* In-Ga-Zn oxide (amorphous, 5:1:6 metal atomic ratio), Zn atom (bonded to 3 O and 1 H; to 4 O without the defect; 1.72 Å from the defect) at an O vacancy with one H 3.2 Å away (charge -1; as H on metal; the missing O was bonded to 1 In, 1 Ga and 1 Zn; the metals nearest to the vacant site are In at 1.7 Å, In at 2.0 Å, In at 2.3 Å, Zn at 2.3 Å and Zn at 3.7 Å): HSE06 on r2SCAN geometries (remark: such values missed their lab check; a learned potential made the glass; the structure isn't a minimum in HSE06; metals trap two of the electrons, and in HSE06 such forms are almost never as stable as charge +1) ⁶⁷Zn quadrupolar coupling constant C_Q 34.0 MHz
* amorphous gallium zinc oxide with an atomic Ga:Zn ratio of 1:5, Zn atom (bonded to 4 O at 1.95 to 1.99 Å) (the higher in coupling of 2 such), defect-free, quenched sample 7: r²SCAN (remark: such values missed their lab check; a learned potential made the glass) ⁶⁷Zn quadrupolar coupling constant C_Q 14.0 MHz, electric field gradient asymmetry parameter 0.27
* In-Ga-Zn oxide (amorphous, 2:1:2 metal atomic ratio), Zn atom (bonded to 5 O; to 4 O without the defect; 3.79 Å from the defect) at an O vacancy (charge 0; the missing O was bonded to 1 Ga and 3 Zn; nearest metals Zn at 1.2 Å, Ga at 1.9 Å, Zn at 2.3 Å, Zn at 2.6 Å and Zn at 3.6 Å): LAK on r2SCAN geometries (remark: such values missed their lab check; a learned potential made the glass) ⁶⁷Zn quadrupolar coupling constant C_Q 21.0 MHz
* amorphous Ga-Zn oxide (Ga:Zn = 1:2), Zn atom (bonded to 4 O at 1.86 to 2.11 Å), defect-free, quenched sample 5: HSE06 on r2SCAN geometries (remark: such values missed their lab check; a learned potential made the glass) ⁶⁷Zn quadrupolar coupling constant C_Q 34.4 MHz
* amorphous indium zinc oxide with an atomic In:Zn ratio of 2:1, Zn atom (bonded to 3 O and 1 H; to 4 O without the defect; 1.67 Å from the defect) at interstitial H (charge -1; as H on metal; nearest metals Zn at 1.6 Å, Zn at 1.7 Å, In at 2.9 Å, In at 3.3 Å and Zn at 3.6 Å): HSE06 on r2SCAN geometries (remark: such values missed their lab check; a learned potential made the glass; usually not the lowest form at this charge; includes a lasting rearrangement of the glass) ⁶⁷Zn quadrupolar coupling constant C_Q -11.3 MHz
* amorphous gallium zinc oxide with an atomic Ga:Zn ratio of 1:1, Zn atom (bonded to 5 O at 1.92 to 2.36 Å), defect-free, quenched sample 4: HSE06 on r2SCAN geometries (remark: such values missed their lab check; a learned potential made the glass) ⁶⁷Zn quadrupolar coupling constant C_Q 17.0 MHz
* amorphous Ga-Zn oxide (Ga:Zn = 2:1), Zn atom (bonded to 5 O; 2.07 Å from the defect) at an O vacancy with one H 3.6 Å away (charge -1; as H on metal; the missing O was bonded to 2 Ga and 1 Zn; the metals nearest to the vacant site are Ga at 1.5 Å, Ga at 1.6 Å, Zn at 2.1 Å, Ga at 3.2 Å and Ga at 3.2 Å): LAK on r2SCAN geometries (remark: such values missed their lab check; a learned potential made the glass; metals trap two of the electrons; includes a lasting rearrangement of the glass) ⁶⁷Zn quadrupolar coupling constant C_Q -11.4 MHz
* amorphous In-Ga-Zn oxide (In:Ga:Zn = 1:4:1), Zn atom (bonded to 4 O; 3.53 Å from the defect) at interstitial H (charge -1; as H on metal; nearest metals Ga at 1.7 Å, Zn at 1.8 Å, Ga at 2.8 Å, Ga at 3.0 Å and Ga at 3.1 Å): r²SCAN (remark: such values missed their lab check; a learned potential made the glass; usually not the lowest form at this charge) ⁶⁷Zn quadrupolar coupling constant C_Q -24.9 MHz, electric field gradient asymmetry parameter 0.58
* amorphous In-Ga-Zn oxide (In:Ga:Zn = 1:3:6), Zn atom (bonded to 4 O; 3.54 Å from the defect) at an O vacancy (charge +2; the missing O was bonded to 1 In and 3 Zn; nearest metals Zn at 2.2 Å, Zn at 2.2 Å, Zn at 2.3 Å, In at 2.4 Å and Zn at 3.0 Å): r²SCAN (remark: such values missed their lab check; a learned potential made the glass; includes a lasting rearrangement of the glass) ⁶⁷Zn quadrupolar coupling constant C_Q 13.7 MHz, electric field gradient asymmetry parameter 0.42
* In-Ga-Zn oxide (amorphous, 3:1:1 metal atomic ratio), Zn atom (bonded to 5 O; 2.70 Å from the defect) at an O vacancy holding one H (charge +1; as H on metal; the missing O was bonded to 2 In, 1 Ga and 1 Zn; nearest metals Ga at 1.7 Å, In at 2.2 Å, In at 2.3 Å, Zn at 2.7 Å and Ga at 3.2 Å): LAK on r2SCAN geometries (remark: such values missed their lab check; a learned potential made the glass; includes a lasting rearrangement of the glass) ⁶⁷Zn quadrupolar coupling constant C_Q -26.1 MHz
* amorphous gallium zinc oxide with an atomic Ga:Zn ratio of 5:1, Zn atom (bonded to 4 O; 3.93 Å from the defect) at an O vacancy (charge 0; the missing O was bonded to 3 Ga; nearest metals Ga at 1.5 Å, Ga at 1.6 Å, Ga at 2.1 Å, Ga at 3.6 Å and Ga at 3.7 Å): HSE06 on r2SCAN geometries (remark: such values missed their lab check; a learned potential made the glass) ⁶⁷Zn quadrupolar coupling constant C_Q 44.1 MHz
* amorphous indium zinc oxide with an atomic In:Zn ratio of 1:2, Zn atom (bonded to 4 O; 1.94 Å from the defect) at an O vacancy holding one H (charge +1; as H on metal; the missing O was bonded to 2 In and 2 Zn; nearest metals Zn at 1.9 Å, In at 2.0 Å, Zn at 2.3 Å, In at 2.4 Å and Zn at 3.3 Å): LAK on r2SCAN geometries (remark: such values missed their lab check; a learned potential made the glass) ⁶⁷Zn quadrupolar coupling constant C_Q 31.9 MHz
* amorphous In-Zn oxide (In:Zn = 1:5), Zn atom (bonded to 3 O and 1 H; to 4 O without the defect; 1.69 Å from the defect) at an O vacancy holding two H (charge +2; as one H on metal and a hydroxyl; the missing O was bonded to 4 Zn; nearest metals Zn at 1.9 Å, Zn at 2.0 Å, Zn at 2.2 Å, Zn at 2.4 Å and Zn at 2.7 Å): HSE06 on r2SCAN geometries (remark: such values missed their lab check; a learned potential made the glass) ⁶⁷Zn quadrupolar coupling constant C_Q 9.0 MHz
* In-Ga-Zn oxide (amorphous, 1:1:4 metal atomic ratio), Zn atom (with a share of the trapped electrons; neighbours O at 1.95, 2.03 and 2.05 Å; nearest metal Ga at 2.41 Å; 2.92 Å from the defect) at an O vacancy holding one H (charge -1; as H on metal; the missing O was bonded to 2 Ga and 2 Zn; nearest metals Zn at 1.3 Å, Ga at 1.9 Å, Ga at 2.4 Å, Zn at 2.5 Å and Zn at 2.9 Å): HSE06 on r2SCAN geometries (remark: such values missed their lab check; a learned potential made the glass; metals trap two of the electrons, and in HSE06 such forms are almost never as stable as charge +1) ⁶⁷Zn quadrupolar coupling constant C_Q 26.1 MHz, electric field gradient asymmetry parameter 0.38
* InGaZnO4 (amorphous), Zn atom (bonded to 4 O; 3.55 Å from the defect) at an O vacancy with one H 4.1 Å away (charge -1; as H on metal; the missing O was bonded to 2 Ga and 1 Zn; the metals nearest to the vacant site are In at 2.0 Å, In at 2.1 Å, In at 2.4 Å, Ga at 2.8 Å and Ga at 3.5 Å): r²SCAN (remark: such values missed their lab check; a learned potential made the glass; it may ionize in a larger cell; metals trap two of the electrons, and in HSE06 such forms are almost never as stable as charge +1) ⁶⁷Zn quadrupolar coupling constant C_Q 24.6 MHz, electric field gradient asymmetry parameter 0.77
* amorphous indium zinc oxide with an atomic In:Zn ratio of 1:3, Zn atom (bonded to 4 O; 2.74 Å from the defect) at interstitial H (charge +1; as a hydroxyl; nearest metals Zn at 2.2 Å, Zn at 2.3 Å, Zn at 2.5 Å, Zn at 2.7 Å and Zn at 2.7 Å): LAK on r2SCAN geometries (remark: such values missed their lab check; a learned potential made the glass) ⁶⁷Zn quadrupolar coupling constant C_Q 22.8 MHz
* In-Ga-Zn oxide (amorphous, 2:1:1 metal atomic ratio), Zn atom (neighbours O at 1.98, 2.02, 2.06 and 2.19 Å; H at 1.85 Å; nearest metal Ga at 2.87 Å; 1.75 Å from the defect) at an O vacancy holding two H (charge 0; as two H on metals; the missing O was bonded to 1 In, 2 Ga and 1 Zn; nearest metals Ga at 1.7 Å, Zn at 1.8 Å, In at 2.2 Å, Ga at 3.1 Å and In at 3.7 Å): r²SCAN (remark: such values missed their lab check; a learned potential made the glass) ⁶⁷Zn quadrupolar coupling constant C_Q 20.3 MHz, electric field gradient asymmetry parameter 0.66
* amorphous indium zinc oxide with an atomic In:Zn ratio of 5:1, Zn atom (bonded to 4 O at 1.92 to 2.19 Å), defect-free, quenched sample 4: HSE06 on r2SCAN geometries (remark: such values missed their lab check; a learned potential made the glass) ⁶⁷Zn quadrupolar coupling constant C_Q 40.1 MHz
* In-Ga-Zn oxide (amorphous, 1:2:1 metal atomic ratio), Zn atom (bonded to 4 O; 3.82 Å from the defect) at an O vacancy holding one H (charge -1; as H on metal; the missing O was bonded to 2 In, 1 Ga and 1 Zn; nearest metals Zn at 1.9 Å, In at 2.3 Å, In at 2.3 Å, Ga at 2.5 Å and In at 3.4 Å): HSE06 on r2SCAN geometries (remark: such values missed their lab check; a learned potential made the glass; it may ionize in a larger cell; metals trap two of the electrons, and in HSE06 such forms are almost never as stable as charge +1) ⁶⁷Zn quadrupolar coupling constant C_Q 16.6 MHz
* amorphous indium zinc oxide with an atomic In:Zn ratio of 1:1, Zn atom (bonded to 5 O; to 4 O without the defect; 3.57 Å from the defect) at an O vacancy with one H 2.0 Å away (charge -1; as H on metal; the missing O was bonded to 3 In and 1 Zn; the metals nearest to the vacant site are Zn at 1.5 Å, In at 2.0 Å, In at 2.3 Å, In at 2.8 Å and In at 3.0 Å): LAK on r2SCAN geometries (remark: such values missed their lab check; a learned potential made the glass; it may ionize in a larger cell; metals trap two of the electrons, and in HSE06 such forms are almost never as stable as charge +1) ⁶⁷Zn quadrupolar coupling constant C_Q -7.8 MHz
* In-Ga-Zn oxide (amorphous, 4:1:1 metal atomic ratio), Zn atom (bonded to 5 O at 2.00 to 2.20 Å), defect-free, quenched sample 6: HSE06 on r2SCAN geometries (remark: such values missed their lab check; a learned potential made the glass) ⁶⁷Zn quadrupolar coupling constant C_Q -12.3 MHz
* In-Ga-Zn oxide (amorphous, 3:2:1 metal atomic ratio), Zn atom (bonded to 4 O; 3.47 Å from the defect) at interstitial H (charge +1; as a hydroxyl; nearest metals In at 2.4 Å, In at 2.6 Å, Ga at 3.0 Å, In at 3.1 Å and In at 3.3 Å): HSE06 on r2SCAN geometries (remark: such values missed their lab check; a learned potential made the glass) ⁶⁷Zn quadrupolar coupling constant C_Q -23.5 MHz
* In-Ga-Zn oxide (amorphous, 2:1:3 metal atomic ratio), Zn atom (bonded to 4 O at 1.91 to 2.03 Å), defect-free, quenched sample 4: r²SCAN (remark: such values missed their lab check; a learned potential made the glass) ⁶⁷Zn quadrupolar coupling constant C_Q 19.8 MHz, electric field gradient asymmetry parameter 0.66
* In-Ga-Zn oxide (amorphous, 3:1:2 metal atomic ratio), Zn atom (bonded to 4 O; 3.00 Å from the defect) at an O vacancy with one H 2.3 Å away (charge -1; as H on metal; the missing O was bonded to 3 In and 1 Ga; the metals nearest to the vacant site are Ga at 1.8 Å, In at 2.1 Å, In at 2.3 Å, In at 2.7 Å and Zn at 3.0 Å): LAK on r2SCAN geometries (remark: such values missed their lab check; a learned potential made the glass; the structure isn't a minimum in HSE06; it may ionize in a larger cell; metals trap two of the electrons, and in HSE06 such forms are almost never as stable as charge +1) ⁶⁷Zn quadrupolar coupling constant C_Q 28.0 MHz